Q: What does HSE06 give for Ga3GeIn2 in Pm (remark: doubtful: the cell and its end members may not have kept one structure)?
A: The E_mix (ref. InGa2 and InGe2, both I4/mmm) is -1.883 meV atom⁻¹.